{"formula": "1T-HfS2", "sg": "P-3m1", "case": "sheet, 3 layers", "xc": "optB88-vdW", "electron affinity [eV]": 5.42}
{"formula": "monoclinic intermetallic MnFe5", "sg": "No. 12", "xc": "DFT (PBEsol)", "density of states within about 0.2 eV of the Fermi level [states/eV per atom]": 1.114, "spin polarisation near the Fermi level [%]": 49.94, "largest spin moment on one atom [μB]": 2.096}
{"formula": "In5AlN6", "sg": "P3m1", "case": "Sn substituting for In (site 1 of 5), 1 in 15", "xc": "rSCAN", "remark": "doubtful: it includes the strain energy of another functional's geometry", "substitution energy [eV]": 0.47}
{"formula": "L10 AgAu", "xc": "PET-MAD-S 1.6 (machine-learned potential)", "shear modulus (Hill average) [GPa]": 27.66, "Young's modulus (Hill average) [GPa]": 76.25, "energy of mixing from Au and Ag in the Fm-3m structure [meV/atom]": -51.97}
{"formula": "Nb2CS2", "sg": "R-3m", "xc": "DFT (PBE)", "density of states within about 0.2 eV of the Fermi level [states/eV per atom]": 0.293}
{"formula": "trigonal CdMgSSe (11-20) surface", "sg": "No. 156", "case": "6.3 Å thick", "xc": "DFT (PBEsol)", "mean distance to the nearest neighbour [Å]": 2.454, "distance between the film's outermost nuclei [Å]": 4.517, "shortest distance between two atoms [Å]": 2.373}
{"formula": "trigonal ZnSiN2", "sg": "No. 156", "xc": "HSE06@PBE", "calculated band gap [eV]": 2.25}
{"formula": "PtNiAl3", "sg": "Cm", "case": "Si substituting for Al (next to 6 Al, 2 Ni and 3 Pt), under -0.5% of biaxial strain in the (11-20) plane, 1 in 18", "xc": "DFT (PBEsol)", "substitution energy [eV]": 0.35}
{"formula": "γ-TeO2 (010) surface", "case": "10.2 Å thick", "xc": "DFT (PBEsol)", "remark": "doubtful: it includes the strain energy of another functional's geometry", "surface energy [J/m²]": 0.36}
{"formula": "cubic zinc cadmium sulfide ZnCd3S4", "sg": "No. 215", "xc": "HSE06@PBE", "calculated band gap [eV]": 2.37}
{"formula": "NbSbO5", "sg": "Cc", "case": "neutral O vacancy (next to 2 Sb), 28-atom cell, from the pure elements", "xc": "DFT (PBE)", "formation energy [eV]": 1.90}
{"formula": "C", "sg": "Fd-3m", "case": "(110) surface, 15.1 Å film, hydrogen-capped", "xc": "PET-OMat-S (machine-learned potential)", "surface energy relative to the bulk and H2 molecules [J/m²]": -0.989}
{"formula": "SnGeSTe", "sg": "Cm", "case": "(010) surface, 6.3 Å film", "xc": "PET-OMat-S (machine-learned potential)", "surface energy [J/m²]": 0.32}
{"formula": "PdCo2", "sg": "P63/mmc", "case": "(10-10) surface, 3.6 Å film", "xc": "DFT (PBE)", "surface energy [J/m²]": 1.82}
{"formula": "rhombohedral intermetallic ZnSnBi2 (11-20) surface", "sg": "No. 160", "case": "9.4 Å thick", "xc": "DFT (PBE)", "remark": "doubtful", "work function [eV]": 4.16}
{"formula": "orthorhombic intermetallic TiMoCo (010) surface", "sg": "No. 46", "case": "11.7 Å thick", "xc": "DFT (PBEsol)", "density of states within about 0.2 eV of the Fermi level [states/eV per atom]": 1.187}